Relaxed structures from a DFT study of the reaction (O)2GaMe* + H2O → (O)2Ga(OH)* + CH4 (co-reactant's ligand exchange; following O-H* + GaMe3 → O-GaMe2* + CH4 and then O-H* + O-GaMe2* → (O)2GaMe* + CH4; the grafted Ga is bonded to two O of the surface) on amorphous SiO2 with 4.1 OH per nm²

They can include metastable forms, forms that only their symmetry keeps from distorting, and reference structures, such as a clean host or a free molecule. Many lattices were held, and may come from another functional. Learned potentials proposed many of the starting structures, and made any amorphous part.

A slab (1 C, 1 Ga, 15 H, 61 O and 29 Si atoms), relaxed in r2SCAN+rVV10 with the first 34 atoms held:
107
Lattice="12.0481 0 0 -0.1842 12.0409 0 0 0 25" pbc="T T F"
H 6.495 8.504 6
H 1.397 2.37 6.221
H 5.891 4.253 6.189
H 11.44 11.547 6.236
O 0.269 11.59 6.618
O 0.771 2.226 6.933
O 8.161 3.645 7.092
H 10.634 4.226 7.212
Si 6.606 3.958 7.436
Si 6.571 8.685 7.449
Si 0.771 0.764 7.654
O 7.192 10.182 7.744
H 2.94 4.14 7.884
Si 9.444 3.98 8.027
O 5.941 2.668 8.148
O 7.549 7.546 8.092
O 5.076 8.57 8.086
O 2.237 0.405 8.21
O 6.488 5.182 8.481
O 9.145 0.083 8.704
O 11.695 0.874 8.784
O 9.067 5.368 8.81
O 3.884 10.753 8.875
O 9.703 2.679 8.951
Si 7.654 6.183 8.968
Si 7.948 10.878 9
Si 3.326 0.06 9.346
Si 10.2 1.178 9.301
Si 4.285 9.267 9.312
O 8.806 9.659 9.647
O 2.968 8.441 9.835
O 6.863 11.426 10.101
O 5.329 9.28 10.562
O 2.308 11.819 10.685
Si 3.031 4.287 9.321
O 3.054 5.885 9.425
O 4.471 1.16 9.659
Si 5.363 2.509 9.656
O 4.392 3.741 9.999
O 1.82 3.568 10.129
O 7.335 6.403 10.54
Si 2.868 7.006 10.54
O 6.559 2.611 10.751
O 10.351 1.094 10.907
O 1.406 6.745 11.196
Si 9.173 9.493 11.224
O 10.638 10.064 11.537
O 11.765 3.256 11.556
O 4.132 7.017 11.566
O 9.062 3.193 11.722
Si 1.336 3.287 11.651
O 9.035 7.961 11.663
Si 7.08 11.499 11.72
Si 10.464 2.372 11.905
Si 7.628 2.457 11.948
Si 4.989 8.372 11.909
Si 7.717 7.066 11.964
Si 1.993 0.26 12.142
O 7.948 0.877 12.081
O 8.115 10.338 12.099
O 1.979 1.897 12.222
O 0.301 11.817 12.396
O 6.419 7.915 12.499
O 1.763 4.556 12.601
Si 1.179 6.086 12.66
O 5.809 11.386 12.722
O 4.029 9.211 12.904
Si 11.351 10.645 12.862
O 8.124 6.022 13.129
O 11.707 6.023 13.23
O 2.722 11.552 13.256
O 10.676 1.89 13.427
O 7.1 2.904 13.416
O 0.116 9.386 13.471
O 1.888 7.194 13.631
O 10.289 11.331 13.905
Si 3.344 10.227 13.964
Si 1.065 8.416 14.358
Si 5.896 11.414 14.381
Si 10.19 0.784 14.505
Si 8.493 6.533 14.643
O 8.555 8.118 14.675
Si 7.266 2.02 14.77
O 6.079 0.931 14.866
O 8.674 1.214 14.899
Si 11.482 6.152 14.861
O 2.251 9.413 14.87
O 4.525 10.73 14.949
O 7.164 10.663 14.923
O 9.917 5.907 15.13
O 0.038 7.609 15.349
H 0.183 4.119 15.406
O 0.312 5.039 15.653
O 7.327 6.019 15.683
H 7.168 5.063 15.766
O 11.098 0.864 15.852
Ga 8.045 9.396 15.861
O 7.132 3.138 15.961
H 5.575 8.747 16.048
H 6.46 7.441 16.248
H 10.799 1.453 16.547
O 6.352 8.391 16.505
H 6.91 2.813 16.836
H 9.992 10.465 17.041
C 9.135 9.878 17.378
H 9.507 8.982 17.879
H 8.561 10.47 18.094

A slab (1 C, 1 Ga, 15 H, 61 O and 29 Si atoms), relaxed in r2SCAN+rVV10 with the first 34 atoms held:
107
Lattice="12.0481 0 0 -0.1842 12.0409 0 0 0 25" pbc="T T F"
H 6.495 8.504 6
H 1.397 2.37 6.221
H 5.891 4.253 6.189
H 11.44 11.547 6.236
O 0.269 11.59 6.618
O 0.771 2.226 6.933
O 8.161 3.645 7.092
H 10.634 4.226 7.212
Si 6.606 3.958 7.436
Si 6.571 8.685 7.449
Si 0.771 0.764 7.654
O 7.192 10.182 7.744
H 2.94 4.14 7.884
Si 9.444 3.98 8.027
O 5.941 2.668 8.148
O 7.549 7.546 8.092
O 5.076 8.57 8.086
O 2.237 0.405 8.21
O 6.488 5.182 8.481
O 9.145 0.083 8.704
O 11.695 0.874 8.784
O 9.067 5.368 8.81
O 3.884 10.753 8.875
O 9.703 2.679 8.951
Si 7.654 6.183 8.968
Si 7.948 10.878 9
Si 3.326 0.06 9.346
Si 10.2 1.178 9.301
Si 4.285 9.267 9.312
O 8.806 9.659 9.647
O 2.968 8.441 9.835
O 6.863 11.426 10.101
O 5.329 9.28 10.562
O 2.308 11.819 10.685
Si 3.005 4.289 9.332
O 2.992 5.885 9.466
O 4.475 1.164 9.663
Si 5.367 2.518 9.678
O 4.379 3.748 9.99
O 1.797 3.574 10.153
O 7.294 6.445 10.519
Si 2.849 7.02 10.576
O 10.321 1.071 10.905
O 6.511 2.633 10.853
Si 9.221 9.474 11.206
O 1.412 6.795 11.295
O 10.723 9.959 11.478
O 11.725 3.235 11.574
O 4.141 7.024 11.572
Si 1.295 3.296 11.673
O 9.007 7.959 11.697
Si 7.104 11.452 11.714
O 9.038 3.155 11.791
Si 10.445 2.322 11.936
Si 7.645 7.114 11.938
Si 4.957 8.404 11.908
Si 7.601 2.425 12.046
Si 2.004 0.277 12.139
O 7.89 0.846 12.108
O 8.226 10.377 12.085
O 1.96 1.908 12.226
O 0.33 11.778 12.356
O 6.402 8.012 12.497
O 1.693 4.562 12.637
O 5.862 11.198 12.722
Si 1.178 6.109 12.753
O 3.939 9.237 12.848
Si 11.447 10.546 12.797
O 7.932 6.035 13.093
O 11.712 6.143 13.342
O 0.278 9.302 13.344
O 2.751 11.614 13.274
O 10.686 1.776 13.425
O 7.223 2.787 13.603
O 1.976 7.141 13.741
Si 3.341 10.263 13.946
O 10.389 11.17 13.867
Si 1.171 8.425 14.376
Si 5.992 11.177 14.373
Si 10.313 0.613 14.495
H 8.219 4.201 14.521
Si 8.271 6.34 14.662
O 9.709 7.1 14.776
O 6.226 0.669 14.866
O 8.788 0.942 14.914
Si 7.389 1.77 14.916
Si 11.22 6.545 14.866
O 2.293 9.463 14.907
O 7.141 10.231 14.897
O 4.548 10.648 14.948
O 8.471 4.808 15.242
O 7.188 7.219 15.42
O 0.141 7.742 15.428
O 11.3 0.672 15.776
H 10.499 4.761 15.895
O 11.318 5.273 15.862
Ga 7.4 8.912 16.136
H 4.916 9.45 16.242
H 11.269 1.442 16.348
O 7.208 2.625 16.264
H 7.552 3.529 16.276
H 5.159 7.926 16.496
O 5.444 8.81 16.772
H 9.665 9.275 17.141
C 8.657 9.242 17.561
H 8.447 10.203 18.034
H 8.617 8.455 18.314

A slab (1 C, 1 Ga, 15 H, 61 O and 29 Si atoms), relaxed in r2SCAN+rVV10 with the first 34 atoms held:
107
Lattice="12.0481 0 0 -0.1842 12.0409 0 0 0 25" pbc="T T F"
H 6.495 8.504 6
H 1.397 2.37 6.221
H 5.891 4.253 6.189
H 11.44 11.547 6.236
O 0.269 11.59 6.618
O 0.771 2.226 6.933
O 8.161 3.645 7.092
H 10.634 4.226 7.212
Si 6.606 3.958 7.436
Si 6.571 8.685 7.449
Si 0.771 0.764 7.654
O 7.192 10.182 7.744
H 2.94 4.14 7.884
Si 9.444 3.98 8.027
O 5.941 2.668 8.148
O 7.549 7.546 8.092
O 5.076 8.57 8.086
O 2.237 0.405 8.21
O 6.488 5.182 8.481
O 9.145 0.083 8.704
O 11.695 0.874 8.784
O 9.067 5.368 8.81
O 3.884 10.753 8.875
O 9.703 2.679 8.951
Si 7.654 6.183 8.968
Si 7.948 10.878 9
Si 3.326 0.06 9.346
Si 10.2 1.178 9.301
Si 4.285 9.267 9.312
O 8.806 9.659 9.647
O 2.968 8.441 9.835
O 6.863 11.426 10.101
O 5.329 9.28 10.562
O 2.308 11.819 10.685
Si 3.031 4.289 9.321
O 3.061 5.887 9.429
O 4.472 1.159 9.659
Si 5.363 2.509 9.657
O 4.39 3.739 10
O 1.818 3.573 10.128
O 7.338 6.407 10.539
Si 2.87 7.008 10.543
O 6.556 2.616 10.756
O 10.346 1.092 10.907
O 1.407 6.745 11.195
Si 9.17 9.494 11.225
O 10.638 10.057 11.531
Si 1.334 3.287 11.649
O 11.763 3.254 11.553
O 4.129 7.024 11.577
O 9.063 3.195 11.718
O 9.032 7.965 11.678
Si 7.077 11.5 11.72
Si 10.463 2.37 11.904
Si 7.629 2.46 11.949
Si 4.988 8.38 11.917
Si 7.714 7.067 11.965
Si 1.982 0.261 12.135
O 7.942 0.879 12.082
O 8.115 10.343 12.1
O 1.978 1.898 12.219
O 0.285 11.827 12.37
O 6.419 7.917 12.499
O 1.758 4.554 12.603
Si 1.176 6.085 12.657
O 5.803 11.386 12.72
Si 11.355 10.644 12.849
O 4.026 9.225 12.904
O 8.122 6.012 13.121
O 11.701 6.022 13.221
O 2.687 11.542 13.257
O 10.672 1.89 13.427
O 7.118 2.907 13.425
O 0.135 9.391 13.452
O 1.884 7.185 13.636
O 10.301 11.325 13.899
Si 3.332 10.23 13.969
Si 1.062 8.415 14.353
Si 5.874 11.413 14.38
Si 10.202 0.771 14.501
Si 8.468 6.474 14.655
Si 7.284 2.002 14.765
O 8.469 8.058 14.765
O 6.085 0.931 14.86
O 8.683 1.188 14.897
Si 11.475 6.153 14.85
O 2.251 9.4 14.882
O 7.135 10.646 14.932
O 4.486 10.783 14.95
O 9.914 5.889 15.124
O 0.021 7.615 15.336
H 0.221 4.132 15.367
O 0.316 5.047 15.644
H 7.197 4.906 15.728
O 7.312 5.874 15.66
O 11.112 0.858 15.846
O 5.88 8.082 15.828
H 6.146 7.126 15.859
Ga 7.618 9.197 15.888
O 7.16 3.107 15.971
H 5.128 8.241 16.408
H 10.847 1.5 16.507
H 6.987 2.771 16.853
C 8.183 9.43 17.727
H 9.135 9.966 17.744
H 8.325 8.465 18.217
H 7.451 10.012 18.292

A slab (1 C, 1 Ga, 15 H, 61 O and 29 Si atoms), relaxed in r2SCAN+rVV10 with the first 34 atoms held:
107
Lattice="12.0481 0 0 -0.1842 12.0409 0 0 0 25" pbc="T T F"
H 6.495 8.504 6
H 1.397 2.37 6.221
H 5.891 4.253 6.189
H 11.44 11.547 6.236
O 0.269 11.59 6.618
O 0.771 2.226 6.933
O 8.161 3.645 7.092
H 10.634 4.226 7.212
Si 6.606 3.958 7.436
Si 6.571 8.685 7.449
Si 0.771 0.764 7.654
O 7.192 10.182 7.744
H 2.94 4.14 7.884
Si 9.444 3.98 8.027
O 5.941 2.668 8.148
O 7.549 7.546 8.092
O 5.076 8.57 8.086
O 2.237 0.405 8.21
O 6.488 5.182 8.481
O 9.145 0.083 8.704
O 11.695 0.874 8.784
O 9.067 5.368 8.81
O 3.884 10.753 8.875
O 9.703 2.679 8.951
Si 7.654 6.183 8.968
Si 7.948 10.878 9
Si 3.326 0.06 9.346
Si 10.2 1.178 9.301
Si 4.285 9.267 9.312
O 8.806 9.659 9.647
O 2.968 8.441 9.835
O 6.863 11.426 10.101
O 5.329 9.28 10.562
O 2.308 11.819 10.685
Si 3.027 4.285 9.322
O 3.036 5.883 9.438
O 4.472 1.162 9.66
Si 5.366 2.511 9.662
O 4.391 3.744 9.997
O 1.818 3.559 10.127
O 7.325 6.411 10.536
Si 2.859 7.009 10.548
O 6.551 2.621 10.771
O 10.348 1.091 10.906
O 1.4 6.759 11.217
Si 9.178 9.499 11.222
O 11.76 3.257 11.55
O 10.645 10.057 11.533
Si 1.33 3.283 11.65
O 4.129 7.019 11.57
O 9.059 3.189 11.739
O 9.032 7.966 11.661
Si 7.078 11.499 11.721
Si 10.463 2.367 11.907
Si 7.709 7.081 11.949
Si 4.981 8.379 11.91
Si 7.621 2.456 11.973
Si 1.996 0.259 12.143
O 7.942 0.876 12.076
O 8.122 10.343 12.099
O 1.975 1.896 12.223
O 0.306 11.808 12.389
O 6.411 7.915 12.504
O 1.761 4.554 12.596
Si 1.176 6.081 12.674
O 5.808 11.373 12.722
O 4.017 9.212 12.903
Si 11.364 10.633 12.858
O 8.116 6.026 13.111
O 11.707 6.013 13.258
O 2.722 11.553 13.259
O 10.698 1.874 13.42
O 7.112 2.895 13.452
O 0.126 9.367 13.458
O 1.891 7.176 13.656
O 10.311 11.315 13.911
Si 3.344 10.231 13.972
Si 1.069 8.411 14.365
Si 5.898 11.409 14.384
Si 10.208 0.776 14.503
Si 8.513 6.534 14.613
O 8.585 8.113 14.671
Si 7.286 2.001 14.821
O 6.091 0.917 14.867
O 8.681 1.155 14.865
Si 11.484 6.152 14.889
O 2.249 9.413 14.876
O 7.151 10.62 14.911
O 4.524 10.73 14.952
H 6.597 5.526 15.097
O 9.909 5.903 15.15
O 0.034 7.615 15.359
H 0.106 4.12 15.553
O 7.319 5.919 15.604
O 0.301 5.05 15.702
O 11.114 0.913 15.846
Ga 8.175 9.462 15.824
O 7.165 2.969 16.105
H 7.512 3.869 16.077
H 5.737 8.831 16.268
H 6.593 7.514 16.386
H 10.68 1.269 16.624
O 6.541 8.456 16.657
H 10.272 10.444 16.81
C 9.378 9.983 17.237
H 9.684 9.108 17.813
H 8.897 10.697 17.907

A slab (1 Ga, 11 H, 61 O and 29 Si atoms), relaxed in r2SCAN+rVV10 with the first 34 atoms held:
102
Lattice="12.0481 0 0 -0.1842 12.0409 0 0 0 25" pbc="T T F"
H 6.495 8.504 6
H 1.397 2.37 6.221
H 5.891 4.253 6.189
H 11.44 11.547 6.236
O 0.269 11.59 6.618
O 0.771 2.226 6.933
O 8.161 3.645 7.092
H 10.634 4.226 7.212
Si 6.606 3.958 7.436
Si 6.571 8.685 7.449
Si 0.771 0.764 7.654
O 7.192 10.182 7.744
H 2.94 4.14 7.884
Si 9.444 3.98 8.027
O 5.941 2.668 8.148
O 7.549 7.546 8.092
O 5.076 8.57 8.086
O 2.237 0.405 8.21
O 6.488 5.182 8.481
O 9.145 0.083 8.704
O 11.695 0.874 8.784
O 9.067 5.368 8.81
O 3.884 10.753 8.875
O 9.703 2.679 8.951
Si 7.654 6.183 8.968
Si 7.948 10.878 9
Si 3.326 0.06 9.346
Si 10.2 1.178 9.301
Si 4.285 9.267 9.312
O 8.806 9.659 9.647
O 2.968 8.441 9.835
O 6.863 11.426 10.101
O 5.329 9.28 10.562
O 2.308 11.819 10.685
Si 3.037 4.286 9.326
O 3.044 5.883 9.453
O 4.473 1.16 9.661
Si 5.373 2.507 9.663
O 4.403 3.743 9.999
O 1.832 3.555 10.131
O 7.333 6.378 10.548
Si 2.869 7.014 10.561
O 6.573 2.604 10.757
O 10.38 1.095 10.902
O 1.415 6.766 11.242
Si 9.194 9.475 11.203
O 10.672 10.021 11.51
O 11.77 3.288 11.55
O 4.141 7.032 11.58
O 9.05 7.941 11.6
Si 1.342 3.295 11.656
Si 7.105 11.498 11.718
O 9.083 3.184 11.751
Si 10.492 2.373 11.899
Si 4.999 8.387 11.919
O 8 0.865 12.036
Si 7.644 2.44 11.96
Si 7.729 7.07 11.954
Si 1.997 0.257 12.149
O 8.151 10.329 12.1
O 1.954 1.89 12.221
O 0.304 11.789 12.441
O 6.441 7.933 12.491
O 1.791 4.559 12.6
Si 1.214 6.088 12.707
Si 11.378 10.585 12.839
O 5.866 11.395 12.75
O 4.055 9.234 12.914
O 8.162 6.112 13.18
O 2.744 11.565 13.248
O 11.763 6.023 13.327
O 10.774 1.834 13.395
O 7.119 2.857 13.428
O 0.115 9.344 13.495
O 1.942 7.196 13.667
O 10.19 11.228 13.858
Si 3.391 10.262 13.981
Si 1.123 8.421 14.39
Si 5.953 11.424 14.418
Si 10.261 0.777 14.485
O 8.927 8.28 14.465
Si 8.621 6.716 14.641
O 8.731 1.13 14.818
Si 7.353 2.025 14.823
O 6.18 0.919 14.931
O 2.275 9.458 14.87
O 7.187 10.577 14.941
O 4.559 10.788 14.949
Si 11.54 6.175 14.96
Ga 8.84 9.957 15.076
O 9.961 5.997 15.205
O 0.117 7.639 15.414
H 6.59 6.572 15.574
O 7.491 6.28 15.737
O 11.223 0.833 15.77
H 0.003 4.171 15.849
O 0.33 5.073 15.789
H 7.379 4.003 15.915
O 7.345 3.049 16.057
H 11.032 0.106 16.389
O 9.8 10.41 16.532
H 10.343 9.67 16.825

A slab (1 Ga, 11 H, 61 O and 29 Si atoms), relaxed in r2SCAN+rVV10 with the first 34 atoms held:
102
Lattice="12.0481 0 0 -0.1842 12.0409 0 0 0 25" pbc="T T F"
H 6.495 8.504 6
H 1.397 2.37 6.221
H 5.891 4.253 6.189
H 11.44 11.547 6.236
O 0.269 11.59 6.618
O 0.771 2.226 6.933
O 8.161 3.645 7.092
H 10.634 4.226 7.212
Si 6.606 3.958 7.436
Si 6.571 8.685 7.449
Si 0.771 0.764 7.654
O 7.192 10.182 7.744
H 2.94 4.14 7.884
Si 9.444 3.98 8.027
O 5.941 2.668 8.148
O 7.549 7.546 8.092
O 5.076 8.57 8.086
O 2.237 0.405 8.21
O 6.488 5.182 8.481
O 9.145 0.083 8.704
O 11.695 0.874 8.784
O 9.067 5.368 8.81
O 3.884 10.753 8.875
O 9.703 2.679 8.951
Si 7.654 6.183 8.968
Si 7.948 10.878 9
Si 3.326 0.06 9.346
Si 10.2 1.178 9.301
Si 4.285 9.267 9.312
O 8.806 9.659 9.647
O 2.968 8.441 9.835
O 6.863 11.426 10.101
O 5.329 9.28 10.562
O 2.308 11.819 10.685
Si 3.039 4.289 9.326
O 3.051 5.885 9.453
O 4.473 1.16 9.661
Si 5.372 2.506 9.66
O 4.403 3.741 10
O 1.832 3.563 10.133
O 7.34 6.376 10.55
Si 2.872 7.014 10.562
O 6.58 2.6 10.743
O 10.384 1.098 10.902
O 1.416 6.764 11.24
Si 9.191 9.474 11.204
O 10.669 10.024 11.51
O 11.771 3.292 11.551
O 4.141 7.035 11.583
O 9.05 7.941 11.612
O 9.085 3.187 11.748
Si 1.343 3.301 11.657
Si 7.106 11.501 11.718
Si 7.646 2.441 11.948
Si 10.493 2.377 11.898
Si 5.001 8.388 11.923
O 8.007 0.866 12.031
Si 7.727 7.067 11.958
Si 1.997 0.261 12.148
O 8.149 10.329 12.102
O 1.955 1.894 12.219
O 0.302 11.795 12.44
O 6.447 7.939 12.484
O 1.789 4.563 12.605
Si 1.216 6.094 12.707
Si 11.374 10.593 12.837
O 5.867 11.408 12.752
O 4.059 9.244 12.913
O 8.159 6.104 13.184
O 2.744 11.571 13.247
O 11.765 6.031 13.329
O 10.774 1.84 13.396
O 7.101 2.859 13.406
O 0.108 9.355 13.501
O 1.939 7.209 13.662
O 10.18 11.238 13.852
Si 3.395 10.269 13.979
Si 1.125 8.433 14.388
Si 5.95 11.442 14.42
Si 10.251 0.787 14.484
O 8.903 8.275 14.5
Si 8.606 6.707 14.64
O 8.724 1.153 14.819
Si 7.344 2.045 14.808
O 6.173 0.939 14.932
O 2.275 9.47 14.868
O 4.558 10.803 14.949
Si 11.545 6.189 14.961
O 7.189 10.61 14.952
Ga 8.832 9.968 15.059
O 9.967 6.016 15.211
O 0.121 7.652 15.419
O 7.397 6.239 15.636
O 11.208 0.831 15.774
H 7.24 4.046 15.796
H 0.025 4.178 15.82
O 0.334 5.088 15.794
O 7.355 3.109 16.011
H 11.012 0.096 16.383
O 9.805 10.391 16.521
H 7.457 6.494 16.56
H 10.426 9.679 16.719

A slab (1 Ga, 11 H, 61 O and 29 Si atoms), relaxed in r2SCAN+rVV10 with the first 34 atoms held:
102
Lattice="12.0481 0 0 -0.1842 12.0409 0 0 0 25" pbc="T T F"
H 6.495 8.504 6
H 1.397 2.37 6.221
H 5.891 4.253 6.189
H 11.44 11.547 6.236
O 0.269 11.59 6.618
O 0.771 2.226 6.933
O 8.161 3.645 7.092
H 10.634 4.226 7.212
Si 6.606 3.958 7.436
Si 6.571 8.685 7.449
Si 0.771 0.764 7.654
O 7.192 10.182 7.744
H 2.94 4.14 7.884
Si 9.444 3.98 8.027
O 5.941 2.668 8.148
O 7.549 7.546 8.092
O 5.076 8.57 8.086
O 2.237 0.405 8.21
O 6.488 5.182 8.481
O 9.145 0.083 8.704
O 11.695 0.874 8.784
O 9.067 5.368 8.81
O 3.884 10.753 8.875
O 9.703 2.679 8.951
Si 7.654 6.183 8.968
Si 7.948 10.878 9
Si 3.326 0.06 9.346
Si 10.2 1.178 9.301
Si 4.285 9.267 9.312
O 8.806 9.659 9.647
O 2.968 8.441 9.835
O 6.863 11.426 10.101
O 5.329 9.28 10.562
O 2.308 11.819 10.685
Si 3.039 4.287 9.326
O 3.051 5.884 9.454
O 4.474 1.159 9.661
Si 5.373 2.505 9.663
O 4.404 3.741 10
O 1.833 3.556 10.13
O 7.34 6.365 10.554
Si 2.872 7.014 10.562
O 6.574 2.598 10.757
O 10.382 1.093 10.9
O 1.418 6.759 11.24
Si 9.192 9.473 11.203
O 10.671 10.015 11.516
O 11.771 3.287 11.553
O 4.143 7.035 11.581
O 9.049 7.937 11.591
O 9.086 3.183 11.746
Si 1.344 3.295 11.656
Si 7.104 11.498 11.716
Si 10.493 2.371 11.897
Si 5.001 8.389 11.923
O 8.01 0.86 12.036
Si 7.65 2.434 11.955
Si 7.727 7.071 11.957
Si 1.992 0.255 12.147
O 8.154 10.332 12.104
O 1.949 1.887 12.22
O 0.299 11.785 12.438
O 6.449 7.946 12.479
O 1.797 4.555 12.601
Si 1.226 6.086 12.709
O 5.859 11.411 12.743
Si 11.395 10.564 12.839
O 4.062 9.245 12.915
O 8.169 6.149 13.211
O 2.733 11.563 13.247
O 11.777 6.021 13.334
O 10.768 1.821 13.389
O 7.132 2.841 13.428
O 0.141 9.328 13.483
O 1.964 7.193 13.66
O 10.215 11.206 13.883
Si 3.387 10.264 13.981
Si 1.144 8.411 14.394
Si 5.942 11.42 14.411
Si 10.29 0.77 14.499
O 9.049 8.338 14.451
Si 8.654 6.791 14.64
O 8.758 1.11 14.845
Si 7.383 2.01 14.818
O 6.208 0.909 14.943
O 2.284 9.457 14.876
O 7.145 10.527 14.923
Si 11.556 6.18 14.967
Ga 8.85 10.02 15.011
O 4.539 10.818 14.95
O 9.975 6.034 15.217
O 0.156 7.626 15.423
O 11.302 0.859 15.745
O 7.427 6.443 15.659
H 7.246 3.992 15.83
H 0.006 4.151 15.802
O 0.324 5.057 15.795
O 7.41 3.063 16.034
H 11.131 0.136 16.373
O 9.675 10.607 16.514
H 7.546 6.671 16.585
H 9.022 10.81 17.193

A slab (1 Ga, 11 H, 61 O and 29 Si atoms), relaxed in r2SCAN+rVV10 with the first 34 atoms held:
102
Lattice="12.0481 0 0 -0.1842 12.0409 0 0 0 25" pbc="T T F"
H 6.495 8.504 6
H 1.397 2.37 6.221
H 5.891 4.253 6.189
H 11.44 11.547 6.236
O 0.269 11.59 6.618
O 0.771 2.226 6.933
O 8.161 3.645 7.092
H 10.634 4.226 7.212
Si 6.606 3.958 7.436
Si 6.571 8.685 7.449
Si 0.771 0.764 7.654
O 7.192 10.182 7.744
H 2.94 4.14 7.884
Si 9.444 3.98 8.027
O 5.941 2.668 8.148
O 7.549 7.546 8.092
O 5.076 8.57 8.086
O 2.237 0.405 8.21
O 6.488 5.182 8.481
O 9.145 0.083 8.704
O 11.695 0.874 8.784
O 9.067 5.368 8.81
O 3.884 10.753 8.875
O 9.703 2.679 8.951
Si 7.654 6.183 8.968
Si 7.948 10.878 9
Si 3.326 0.06 9.346
Si 10.2 1.178 9.301
Si 4.285 9.267 9.312
O 8.806 9.659 9.647
O 2.968 8.441 9.835
O 6.863 11.426 10.101
O 5.329 9.28 10.562
O 2.308 11.819 10.685
Si 3.036 4.285 9.327
O 3.038 5.882 9.457
O 4.473 1.161 9.661
Si 5.374 2.507 9.665
O 4.404 3.744 9.998
O 1.833 3.549 10.131
O 7.328 6.363 10.552
Si 2.867 7.014 10.565
O 6.567 2.601 10.769
O 10.377 1.092 10.901
O 1.415 6.764 11.25
Si 9.197 9.471 11.201
O 11.768 3.283 11.548
O 10.676 10.008 11.517
O 4.144 7.032 11.578
O 9.047 7.931 11.566
Si 1.34 3.291 11.656
Si 7.105 11.493 11.717
O 9.08 3.18 11.754
Si 10.49 2.369 11.898
Si 7.729 7.071 11.949
Si 4.999 8.387 11.918
O 8.001 0.858 12.04
Si 7.644 2.433 11.968
Si 1.994 0.252 12.149
O 8.16 10.331 12.101
O 1.948 1.884 12.223
O 0.302 11.779 12.439
O 6.444 7.938 12.487
O 1.79 4.552 12.6
Si 1.218 6.083 12.715
O 5.864 11.388 12.746
Si 11.4 10.557 12.841
O 4.057 9.234 12.915
O 8.175 6.157 13.205
O 2.738 11.558 13.248
O 11.77 6.021 13.341
O 10.772 1.821 13.389
O 7.135 2.834 13.449
O 0.15 9.323 13.481
O 1.963 7.181 13.672
O 10.224 11.205 13.884
Si 3.386 10.256 13.982
Si 1.142 8.404 14.4
O 9.088 8.361 14.371
Si 5.951 11.391 14.414
Si 10.298 0.767 14.498
Si 8.668 6.829 14.628
O 8.76 1.088 14.832
Si 7.384 1.985 14.831
O 6.214 0.879 14.945
O 2.287 9.447 14.88
O 7.15 10.485 14.92
Si 11.54 6.179 14.975
Ga 8.87 10.015 15.01
O 4.546 10.793 14.951
O 9.956 6.04 15.22
O 0.149 7.623 15.426
H 6.628 6.892 15.537
O 11.304 0.864 15.746
O 7.509 6.568 15.745
H -0.032 4.154 15.836
O 0.303 5.054 15.801
H 7.358 3.948 15.934
O 7.395 2.996 16.079
H 11.129 0.144 16.378
O 9.728 10.591 16.495
H 9.139 10.618 17.256

A slab (1 Ga, 11 H, 61 O and 29 Si atoms), relaxed in r2SCAN+rVV10 with the first 34 atoms held:
102
Lattice="12.0481 0 0 -0.1842 12.0409 0 0 0 25" pbc="T T F"
H 6.495 8.504 6
H 1.397 2.37 6.221
H 5.891 4.253 6.189
H 11.44 11.547 6.236
O 0.269 11.59 6.618
O 0.771 2.226 6.933
O 8.161 3.645 7.092
H 10.634 4.226 7.212
Si 6.606 3.958 7.436
Si 6.571 8.685 7.449
Si 0.771 0.764 7.654
O 7.192 10.182 7.744
H 2.94 4.14 7.884
Si 9.444 3.98 8.027
O 5.941 2.668 8.148
O 7.549 7.546 8.092
O 5.076 8.57 8.086
O 2.237 0.405 8.21
O 6.488 5.182 8.481
O 9.145 0.083 8.704
O 11.695 0.874 8.784
O 9.067 5.368 8.81
O 3.884 10.753 8.875
O 9.703 2.679 8.951
Si 7.654 6.183 8.968
Si 7.948 10.878 9
Si 3.326 0.06 9.346
Si 10.2 1.178 9.301
Si 4.285 9.267 9.312
O 8.806 9.659 9.647
O 2.968 8.441 9.835
O 6.863 11.426 10.101
O 5.329 9.28 10.562
O 2.308 11.819 10.685
Si 3.038 4.282 9.322
O 3.093 5.882 9.438
O 4.48 1.152 9.655
Si 5.375 2.501 9.667
O 4.394 3.728 10.002
O 1.813 3.572 10.113
O 7.284 6.452 10.531
Si 2.882 7.004 10.544
O 6.557 2.607 10.778
O 10.357 1.1 10.901
O 1.424 6.745 11.195
Si 9.141 9.493 11.231
O 11.756 3.271 11.545
O 10.6 10.053 11.541
Si 1.325 3.291 11.638
O 4.153 7.036 11.579
O 9.061 3.193 11.735
O 9.014 7.958 11.694
Si 7.059 11.52 11.718
Si 10.465 2.372 11.908
Si 4.967 8.404 11.92
O 7.986 0.864 12.042
Si 7.634 2.442 11.982
Si 7.716 7.041 11.963
Si 1.947 0.267 12.117
O 8.044 10.304 12.105
O 1.957 1.897 12.202
O 0.254 11.819 12.313
O 1.785 4.55 12.579
O 6.436 7.984 12.573
Si 1.193 6.07 12.655
O 5.759 11.478 12.694
Si 11.359 10.63 12.843
O 4.045 9.257 12.925
O 8.058 5.94 13.081
O 11.717 6.001 13.206
O 2.625 11.537 13.245
O 10.694 1.872 13.417
O 0.163 9.371 13.398
O 7.132 2.837 13.465
O 1.898 7.173 13.631
O 10.341 11.299 13.918
Si 3.279 10.251 13.973
Si 1.053 8.393 14.336
Si 5.801 11.477 14.364
Si 10.229 0.761 14.499
Si 8.451 6.316 14.644
O 8.419 7.919 14.739
Ga 6.837 8.736 14.676
O 8.674 1.02 14.82
Si 11.482 6.113 14.838
O 6.983 10.496 14.818
O 6.122 0.924 14.941
Si 7.355 1.979 14.853
O 2.232 9.385 14.878
O 4.413 10.851 14.936
O 9.919 5.809 15.069
O -0.002 7.595 15.298
O 5.557 7.677 15.366
O 0.325 5.037 15.649
O 7.382 5.59 15.637
H 0.036 4.119 15.67
H 6.539 6.078 15.72
O 11.153 1.041 15.804
H 4.807 8.123 15.773
H 7.347 3.916 15.992
O 7.397 2.946 16.119
H 10.82 0.765 16.66
